Calculated properties

Task: estimate the DFT (r2SCAN) result for GaZnON (Pca2₁).
Answer: density 5.91 g/cm³, energy above competing phases 10 meV/atom and cohesive energy 4.13 eV/atom

Task: estimate the DFT (r2SCAN) result for ZnCoHf (Imma).
Answer: density 11.30 g/cm³, energy above competing phases 78 meV/atom, cohesive energy 4.42 eV/atom and states at Fermi level 0.60 per eV per atom

Q: What does DFT (r2SCAN) give for LuWN3 (R3c)?
A: The density is 11.02 g/cm³, the energy above competing phases is 49 meV/atom and the cohesive energy is 6.47 eV/atom.

Task: estimate the DFT (r2SCAN) result for CdBa₂As₂ (Cmc2₁).
Answer: density 5.42 g/cm³, energy above competing phases -70 meV/atom and cohesive energy 3.34 eV/atom

Q: What does DFT (r2SCAN) give for Fe₂RbP₂ (I4/mmm)?
A: The density is 4.15 g/cm³, the energy above competing phases is -62 meV/atom and the cohesive energy is 3.87 eV/atom.

Q: What does DFT (r2SCAN) give for MnGe₂ (I4/mcm)?
A: The density is 7.29 g/cm³, the energy above competing phases is 172 meV/atom, the cohesive energy is 3.59 eV/atom and the states at Fermi level is 0.46 per eV per atom.

Task: estimate the r2SCAN+rVV10 result for Pb2Mn3O8 (C2/m).
Answer: density 7.03 g/cm³, energy above competing phases 1 meV/atom and cohesive energy 4.89 eV/atom

Q: What does DFT (r2SCAN) give for AuCd₄Ag₇Si₄S₁₆ (I-4)?
A: The density is 4.73 g/cm³, the energy above competing phases is 33 meV/atom and the cohesive energy is 3.47 eV/atom.

Q: What does DFT (r2SCAN) give for KZnP (P63/mmc)?
A: The density is 3.10 g/cm³, the energy above competing phases is -106 meV/atom and the cohesive energy is 2.50 eV/atom.

Q: What does r2SCAN+rVV10 give for CoFe₈ (I4/mmm)?
A: The density is 8.09 g/cm³, the energy above competing phases is 2 meV/atom, the cohesive energy is 4.99 eV/atom and the states at Fermi level is 0.69 per eV per atom.

Q: What does r2SCAN+D4 give for ordered GeSe₀.₈₇₅S₀.₁₂₅ (P-1)?
A: The density is 5.12 g/cm³ and the energy above competing phases is 20 meV/atom.

Task: estimate the DFT (r2SCAN) result for Ca₂BaI₆ (P-31m).
Answer: density 3.90 g/cm³, energy above competing phases 34 meV/atom and cohesive energy 3.43 eV/atom